{"compound": "Zr2ScTe4", "space_group": "C2/m", "method": "r2SCAN+rVV10", "44 component of the elastic stiffness tensor in Voigt notation [GPa]": 42.6, "55 component of the elastic stiffness tensor in Voigt notation [GPa]": 34.6, "66 component of the elastic stiffness tensor in Voigt notation [GPa]": 35.8, "15 component of the elastic stiffness tensor in Voigt notation [GPa]": -11.7, "25 component of the elastic stiffness tensor in Voigt notation [GPa]": 7.2, "35 component of the elastic stiffness tensor in Voigt notation [GPa]": 11.1}
{"compound": "Sn2Ca2S5", "space_group": "Cmc21", "method": "r2SCAN+rVV10", "11 component of the elastic stiffness tensor in Voigt notation [GPa]": 95.3, "12 component of the elastic stiffness tensor in Voigt notation [GPa]": 11.6, "13 component of the elastic stiffness tensor in Voigt notation [GPa]": 30.0, "22 component of the elastic stiffness tensor in Voigt notation [GPa]": 19.6, "23 component of the elastic stiffness tensor in Voigt notation [GPa]": 15.7, "33 component of the elastic stiffness tensor in Voigt notation [GPa]": 58.6}
{"compound": "CuTa2F12", "space_group": "P-1", "method": "r2SCAN+rVV10", "11 component of the elastic stiffness tensor in Voigt notation [GPa]": 37.1, "12 component of the elastic stiffness tensor in Voigt notation [GPa]": 13.4, "13 component of the elastic stiffness tensor in Voigt notation [GPa]": 13.9, "22 component of the elastic stiffness tensor in Voigt notation [GPa]": 71.8, "23 component of the elastic stiffness tensor in Voigt notation [GPa]": 16.2, "33 component of the elastic stiffness tensor in Voigt notation [GPa]": 39.6}
{"compound": "Co2SbAs", "space_group": "Pmmn", "method": "r2SCAN meta-GGA", "11 component of the elastic stiffness tensor in Voigt notation [GPa]": 208, "12 component of the elastic stiffness tensor in Voigt notation [GPa]": 78.4, "13 component of the elastic stiffness tensor in Voigt notation [GPa]": 77.6, "22 component of the elastic stiffness tensor in Voigt notation [GPa]": 246, "23 component of the elastic stiffness tensor in Voigt notation [GPa]": 80.2, "33 component of the elastic stiffness tensor in Voigt notation [GPa]": 207}
{"compound": "Ti6C2O3N", "space_group": "C2/m", "method": "r2SCAN meta-GGA", "44 component of the elastic stiffness tensor in Voigt notation [GPa]": 149, "55 component of the elastic stiffness tensor in Voigt notation [GPa]": 148, "66 component of the elastic stiffness tensor in Voigt notation [GPa]": 147, "15 component of the elastic stiffness tensor in Voigt notation [GPa]": -14.5, "25 component of the elastic stiffness tensor in Voigt notation [GPa]": 14.4, "35 component of the elastic stiffness tensor in Voigt notation [GPa]": 1.2}
{"compound": "AlZn2ZrHf", "space_group": "Amm2", "method": "r2SCAN meta-GGA", "11 component of the elastic stiffness tensor in Voigt notation [GPa]": 168, "12 component of the elastic stiffness tensor in Voigt notation [GPa]": 90.6, "13 component of the elastic stiffness tensor in Voigt notation [GPa]": 76.3, "22 component of the elastic stiffness tensor in Voigt notation [GPa]": 211, "23 component of the elastic stiffness tensor in Voigt notation [GPa]": 65.5, "33 component of the elastic stiffness tensor in Voigt notation [GPa]": 218}
{"compound": "palladseite (Pd17Se15)", "method": "r2SCAN meta-GGA", "11 component of the elastic stiffness tensor in Voigt notation [GPa]": 149, "12 component of the elastic stiffness tensor in Voigt notation [GPa]": 88.8, "44 component of the elastic stiffness tensor in Voigt notation [GPa]": 37.6}
{"compound": "La5As4Te", "space_group": "Immm", "method": "r2SCAN+rVV10", "11 component of the elastic stiffness tensor in Voigt notation [GPa]": 123, "12 component of the elastic stiffness tensor in Voigt notation [GPa]": 21.5, "13 component of the elastic stiffness tensor in Voigt notation [GPa]": 65.3, "22 component of the elastic stiffness tensor in Voigt notation [GPa]": 165, "23 component of the elastic stiffness tensor in Voigt notation [GPa]": 21.5, "33 component of the elastic stiffness tensor in Voigt notation [GPa]": 122}